{"formula": "3C-SiC", "case": "substitutional Ag impurity at the C site, charge +3, no free-carrier scattering, 1e20 defects/cm³", "xc": "HSE06 (partly with r2SCAN force constants) + T-matrix and Boltzmann transport", "remark": "the same calculation in r2SCAN missed its lab check on dopants that give free carriers; from a small supercell, whose images affect the defect strongly", "lattice thermal conductivity at 300 K with defect scattering from the mass difference only [W m⁻¹ K⁻¹]": 206}